Calculated properties

Formula	Space group	Case	Theory	Remark	Result
IrLaSr2	P3m1	193Ir Mössbauer spectrum	r2SCAN	-	Ir isomer shift δ (vs. Ir metal) 3.31 mm/s
Pd3CuZn	Cmcm	-	r2SCAN	-	mean interband ε″ (800–2500 nm) 33
Au2CaGa	Pnma	-	r2SCAN	-	optical reflectivity R at 450 nm 60 %; optical reflectivity R at 550 nm 57 %; optical reflectivity R at 633 nm 57 %; optical reflectivity R at 650 nm 58 %
N6Np2Ra3	I4/mmm	-	r2SCAN	-	density of states at the Fermi energy 0.56 per eV per atom
SrZn2In	Pmma	-	r2SCAN	-	occupation n_3d per Zn atom 10; EF-referenced center of mass of the occupied Zn 3d partial DOS -7.61 eV; occupation n_5s per In atom 1.6; EF-referenced center of mass of the occupied In 5s partial DOS -5.31 eV; occupation n_5p per In atom 3.0; EF-referenced center of mass of the occupied In 5p partial DOS -1.97 eV
GaIn4IrLa	P4/mmm	-	r2SCAN	metallic, and in good metals electrons carry most of the heat	Pugh ratio (K/G) 1.75; longitudinal sound velocity vL 3.96 km s⁻¹; sound velocity vT (shear mode) 2.25 km s⁻¹; Debye-averaged speed of sound 2.50 km s⁻¹; Debye temperature θD 261 K; minimum phonon thermal conductivity 0.57 W/(m K)
GePt5Y	P4/mmm	-	r2SCAN	-	color coordinate L* 81; CIELAB red-green coordinate a* -1; yellowness (b*) -3; C* 3
AsBrK4	I41/amd	-	r2SCAN+rVV10	-	occupation n_4p per Br atom 5.8; centroid of the occupied Br 4p PDOS (E_VBM = 0) -4.68 eV
Al9BaMn2O20PbSr	P1	-	r2SCAN+U	-	cell volume per atom 12.3 Å^3/atom
Br6Cs3InRb2	C2/m	-	r2SCAN+rVV10 shifted to the HSE06 gap	-	direct absorption onset at α = 1 μm⁻¹ 4.08 eV; calculated absorption threshold measured from the band-gap energy 0.17 eV; direct absorption onset at α = 10 μm⁻¹ 4.63 eV; direct-transition absorption coefficient α(589 nm) 0.00 per μm; limiting efficiency of a 0.5-micrometre-thick solar cell based on the direct absorption spectrum 0.0 %
LiYGa4	P-6m2	-	r2SCAN	-	shear modulus of elasticity 55.1 GPa; E 130 GPa; Poisson's coefficient ν 0.18; density 5.63 g/cm^3; modulus of hydrostatic compression 67.5 GPa; universal elastic anisotropy index 0.06
Sc2SeZr	Cmcm	-	r2SCAN	-	second-order elastic constant C44 50.3 GPa; second-order elastic constant C55 82.3 GPa; second-order elastic constant C66 58.6 GPa